r2SCAN+rVV10 predicts that Ruddlesden-Popper Ca3Zr2O7 (stress-free, space group Cmc21) (remark: not checked against measurements) has a share of O in the valence band edge of 0.95, a share of Zr in the conduction band edge of 0.83, a share of Ca in the conduction band edge of 0.10 and a share of O in the conduction band edge of 0.07. r2SCAN+rVV10 gives TiO$_2$ in the rutile structure with Hf occupying 1 of the Ti sites in 8 formula units ((101)-oriented film, in-plane lattice constants fixed to those of RuO$_2$, space group P-1) (remark: not checked against measurements; for one orientation of the dopants) a share of O in the valence band edge of 0.98, a share of Ti in the conduction band edge of 0.94 and a share of O in the conduction band edge of 0.05. r2SCAN+rVV10 gives a perovskite CaTiO$_3$ supercell of 8 formula units with 2 Ti replaced by Ta and 1 Ca removed (stress-free P1 structure, lowest-energy arrangement identified) (remark: not checked against measurements) a share of O in the valence band edge of 0.95, a share of Ti in the conduction band edge of 0.92 and a share of O in the conduction band edge of 0.05. r2SCAN+rVV10 predicts that Zn-substituted rutile TiO$_2$ (8-f.u. supercell, 1 Zn_Ti, 1 oxygen vacancy) (lowest in energy of the arrangements tried, relaxed to σ$_{ij}$ = 0, Cm space group) (remark: not checked against measurements) has a share of O in the valence band edge of 0.97, a share of Ti in the conduction band edge of 0.94 and a share of O in the conduction band edge of 0.06. r2SCAN+rVV10 gives TiO$_2$ in the rutile structure with C occupying 1 of the Ti sites in 8 formula units (stress-free, space group Cm) (remark: not checked against measurements) a share of O in the valence band edge of 0.97, a share of Ti in the conduction band edge of 0.94 and a share of O in the conduction band edge of 0.06. r2SCAN+rVV10 predicts that rutile TiO2 ((001) film strained 50% of the way to the lattice of MoO2, space group I-4) (remark: not checked against measurements) has a share of O in the valence band edge of 0.94, a share of Ti in the valence band edge of 0.06 and a share of Ti in the conduction band edge of 0.96. r2SCAN+rVV10 gives TiO$_2$ in its rutile form ((111)-oriented film, in-plane lattice constants fixed to those of RuO$_2$, space group C2/m) (remark: not checked against measurements) a share of O in the valence band edge of 0.99 and a share of Ti in the conduction band edge of 0.96. r2SCAN+rVV10 predicts that perovskite SrHfO3 with 2 Ca for Sr in 8 formula units (one quasi-random cell, stress-free, space group P21/m) (remark: not checked against measurements) has a share of O in the valence band edge of 0.93, a share of Hf in the valence band edge of 0.05, a share of Hf in the conduction band edge of 0.83, a share of Sr in the conduction band edge of 0.09 and a share of O in the conduction band edge of 0.07. r2SCAN+rVV10 gives TiO$_2$ in its rutile form (monoclinic Cc film, (111) orientation, biaxial strain of +3%) (remark: not checked against measurements) a share of O in the valence band edge of 0.96, a share of Ti in the conduction band edge of 0.95 and a share of O in the conduction band edge of 0.05. r2SCAN+rVV10 predicts that rutile TiO2 with 2 Al for Ti and 1 O vacancy in 16 formula units (lowest arrangement found, (110) film clamped to the lattice of IrO2, space group Cm) (remark: not checked against measurements; the rutile cell can't hold a distortion that may lower it; for one orientation of the dopants) has a share of O in the valence band edge of 0.99, a share of Ti in the conduction band edge of 0.93 and a share of O in the conduction band edge of 0.06. r2SCAN+rVV10 predicts that rutile TiO$_2$ with 1 Al_Ti and 1 H_i per 8-f.u. cell (lowest-energy configuration found, (110) film coherently strained to MoO$_2$, space group P1) (remark: not checked against measurements) has a share of O in the valence band edge of 0.94, a share of Ti in the valence band edge of 0.06, a share of Ti in the conduction band edge of 0.91 and a share of O in the conduction band edge of 0.08. r2SCAN+rVV10 predicts that (Sc, Sb) co-doped anatase TiO$_2$ (2 Sc_Ti + 2 Sb_Ti in 8 f.u.) (stress-free P2221 structure, lowest-energy arrangement identified) (remark: not checked against measurements) has a share of O in the valence band edge of 0.97, a share of Ti in the conduction band edge of 0.78, a share of O in the conduction band edge of 0.14 and a share of Sb in the conduction band edge of 0.07. r2SCAN+rVV10 gives TiO$_2$ in the rutile structure with Si occupying 1 of the Ti sites in 8 formula units (coherently strained (110) film, biaxial ε$_∥$ = +2%, C2 symmetry) (remark: not checked against measurements; for one orientation of the dopants) a share of O in the valence band edge of 0.98, a share of Ti in the conduction band edge of 0.93 and a share of O in the conduction band edge of 0.06. r2SCAN+rVV10 gives perovskite-phase SrZrO$_3$ ((001) film, biaxial ε$_∥$ = +3%, SG Pnma) (remark: not checked against measurements) a share of O in the valence band edge of 0.96, a share of Zr in the conduction band edge of 0.84, a share of Sr in the conduction band edge of 0.10 and a share of O in the conduction band edge of 0.06. r2SCAN+rVV10 predicts that perovskite SrHfO3 with 2 Al for Hf and 1 O vacancy in 8 formula units (lowest arrangement found, stress-free, space group Amm2) (remark: not checked against measurements) has a share of O in the valence band edge of 0.97, a share of O in the conduction band edge of 0.35, a share of Sr in the conduction band edge of 0.34, a share of Hf in the conduction band edge of 0.23 and a share of Al in the conduction band edge of 0.08. r2SCAN+rVV10 predicts that Ruddlesden-Popper Sr5Ti4O13 (stress-free, space group Ccce) (remark: not checked against measurements) has a share of O in the valence band edge of 0.98 and a share of Ti in the conduction band edge of 0.95. r2SCAN+rVV10 predicts that a coherent, periodic (110) multilayer of perovskite-phase SrTiO$_3$ and SrHfO$_3$ (P21 phase, 1/1 stacking of cation planes, no applied stress) (remark: not checked against measurements) has a share of O in the valence band edge of 0.96, a share of Ti in the conduction band edge of 0.76 and a share of Hf in the conduction band edge of 0.16. r2SCAN+rVV10 predicts that anatase TiO2 with 6 Sn for Ti in 8 formula units (one quasi-random cell, stress-free, space group C2/m) (remark: not checked against measurements) has a share of O in the valence band edge of 0.96, a share of O in the conduction band edge of 0.48, a share of Sn in the conduction band edge of 0.45 and a share of Ti in the conduction band edge of 0.07. r2SCAN+rVV10 predicts that Ruddlesden-Popper Sr4Ti3O10 ((001) film at -2% biaxial strain, space group Cmce) (remark: not checked against measurements) has a share of O in the valence band edge of 0.97 and a share of Ti in the conduction band edge of 0.95. r2SCAN+rVV10 gives perovskite SrTiO3 ((111) film at -2% biaxial strain, space group P-1) (remark: not checked against measurements) a share of O in the valence band edge of 0.97 and a share of Ti in the conduction band edge of 0.93. r2SCAN+rVV10 gives perovskite SrTiO3 with 1 La for Sr and 1 Ga for Ti in 8 formula units (one quasi-random cell, stress-free, space group P1) (remark: not checked against measurements; its symmetry isn't settled) a share of O in the valence band edge of 0.97 and a share of Ti in the conduction band edge of 0.94. r2SCAN+rVV10 gives perovskite SrTiO3 with 3 Sn for Ti in 8 formula units (one quasi-random cell, stress-free, space group P1) (remark: not checked against measurements) a share of O in the valence band edge of 0.98, a share of Ti in the conduction band edge of 0.93 and a share of O in the conduction band edge of 0.05. r2SCAN+rVV10 gives a perovskite SrHfO$_3$ supercell of 8 formula units with 1 Hf replaced by Mg and 1 O removed (stress-free P1 structure, lowest-energy arrangement identified) (remark: not checked against measurements) a share of O in the valence band edge of 0.94, a share of Hf in the conduction band edge of 0.34, a share of O in the conduction band edge of 0.33 and a share of Sr in the conduction band edge of 0.29. r2SCAN+rVV10 gives a rutile TiO$_2$/SiO$_2$ (001) superlattice (1 and 1 cation planes in turn, stress-free, space group Cmmm) (remark: not checked against measurements) a share of O in the valence band edge of 0.99, a share of Ti in the conduction band edge of 0.83, a share of O in the conduction band edge of 0.10 and a share of Si in the conduction band edge of 0.06.